Simulation summary

* surface-hydroxylated m-HfO<sub>2</sub>(-111) (2.3 OH_t and 2.3 OH_br per nm²), F atom (in F5Mo; bonded to Mo; one of 2 alike) of the adsorbed product of the step O-H* + MoF6 → O-MoF5* + HF, coverage 0.76 per nm²: HSE06 ΔSCF on r²SCAN+rVV10 geometries (remark: not checked against measurements; the product may have lower forms) F 1s CLS vs. Mo-bonded F in gas-phase MoF<sub>6</sub> -3.42 eV